First-principles data

Compound; Case; Method; Remark; Enthalpy at 298 K relative to the separated reactants [kJ/mol]
product complex (PC) for RhCl(PF3)2 + HI → RhI(PF3)2 + HCl (protolysis, gas phase); S = 0; r2SCAN-D4//ωB97X-D3(BJ); not checked against measurements; -100.8
precursor complex for the gas-phase MoO2F2 + SiF2 → MoO2(SiF3)F insertion; S = 0; PBE0-D3(BJ)//ωB97X-D3(BJ); not checked against measurements; -33.0
reactant complex of the gas-phase oxidative addition Ir(MeCp) + NH3 → IrH(MeCp)(NH2); triplet state; PW6B95-D3(BJ)//ωB97X-D3(BJ); "not checked against measurements; strong spin-orbit coupling is left out"; -149.0
the reactant complex of the gas-phase ligand exchange Ru(EtCp)(dmpd) + Al(CH3)3 → Ru(dmpd)(CH3) + Al(EtCp)(CH3)2; "singlet; dmpd: 2,4-dimethylpentadienyl"; PW6B95-D3(BJ)//ωB97X-D3(BJ); not checked against measurements; -59.3
pre-reactive complex for the protonolysis reaction BBr3 + HCOOH → BBr2OCHO + HBr in the gas phase; S = 0; PBE0-D3(BJ)//ωB97X-D3(BJ); not checked against measurements; -50.0
reactant complex of the gas-phase reaction Hf(N(CH3)2)3Cp + cyclo[OSiH2OSiH2] → Hf(OSiH2OSiH2N(CH3)2)(N(CH3)2)2Cp; "singlet; second reactant: a molecular model of a siloxane ring of two Si; surface modeled: silica"; PBE0-D3(BJ)//ωB97X-D3(BJ); not checked against measurements; -73.0
product adduct in the gas-phase ligand-exchange reaction of MoI4 with AlH(CH3)2 to give MoHI3 and Al(CH3)2I; triplet state; r2SCAN-D4//ωB97X-D3(BJ); not checked against measurements; -94.0
reactant complex of the gas-phase reaction Ru(cyclo[CHCHCHCHN])(EtCp) + Si(NH2)4 → Ru(NHSi(NH2)3)(EtCp) + cyclo[CHCHCHCHNH]; "singlet; second reactant: a molecular model of an amino group; surface modeled: silicon nitride"; PW6B95-D3(BJ)//ωB97X-D3(BJ); not checked against measurements; -27.1
encounter complex for gas-phase conversion of Ir(CH2CHCH2)(CO)3 and AlH3 into IrH(CO)3 and AlH2(CH2CHCH2) by ligand exchange; S = 0; ωB97M-V//ωB97X-D3(BJ); not checked against measurements; -68.5
product complex of the gas-phase ligand exchange SiHCl3 + Al(N(CH3)2)3 → SiHCl2N(CH3)2 + Al(N(CH3)2)2Cl; S = 0; r2SCAN-D4//ωB97X-D3(BJ); not checked against measurements; -160.1
reactant-side complex (gas-phase silylation, InF3 + Si2H6 → In(SiH3)F2 + SiH3F); S = 0; PW6B95-D3(BJ)//ωB97X-D3(BJ); not checked against measurements; -40.9
reactant complex of the gas-phase oxidative addition Ru(chd)(CO)2 + Si2H6 → Ru(SiH3)2(chd)(CO)2; "singlet; chd: 1,3-cyclohexadiene"; r2SCAN-D4//ωB97X-D3(BJ); not checked against measurements; -112.4
reactant complex of the gas-phase reaction Si(CH3)3(N(CH3)2) + C6H5OH → Si(CH3)3(OC6H5) + HN(CH3)2; "singlet; second reactant: a molecular model of a phenolic hydroxyl; surface modeled: an oxidised carbon mask, or a resist"; PW6B95-D3(BJ)//ωB97X-D3(BJ); not checked against measurements; -35.3
encounter complex of TiF4 and (CH3)3CNH2 in the gas-phase protolysis yielding Ti((CH3)3CNH)F3 and HF; S = 0; r2SCAN-D4//ωB97X-D3(BJ); not checked against measurements; -83.4
reactant complex of the gas-phase addition Ta((CH3)3CN)(N(CH3)2)3 + CH3OH → Ta((CH3)3CNH)(N(CH3)2)3(CH3O); S = 0; ωB97M-V//ωB97X-D3(BJ); not checked against measurements; -28.6
an intermediate of the gas-phase protolysis Pt(MeCp)(CH3)3 + HI → Pt(MeCp)(CH3)2I + CH4; singlet, whose only reacting bonds are the old Pt-C and the new H-C; PW6B95-D3(BJ)//ωB97X-D3(BJ); not checked against measurements; 65.9